Simulation summary

Task: estimate the DFT (r2SCAN) result for RhSn4 (P4/nbm).
Answer: density of states within about 0.2 eV of the Fermi level 0.338 states/eV per atom

Task: estimate the hybrid DFT (HSE06) result for monoclinic Mn₂TiS₄ (C2/m, #12).
Answer: density of states within about 0.2 eV of the Fermi level 0.249 states/eV per atom, spin polarisation near the Fermi level 70.70 % and largest spin moment on one atom 3.879 μB

Task: estimate the DFT-LDA result for orthorhombic Ti₃Zn₂Ga (Cmmm, #65).
Answer: density of states within about 0.2 eV of the Fermi level 0.936 states/eV per atom

Task: estimate the mBEEF result for the (110) surface of TiVC (I41md) (8.5 Å film).
Answer: density of states within about 0.2 eV of the Fermi level 0.743 states/eV per atom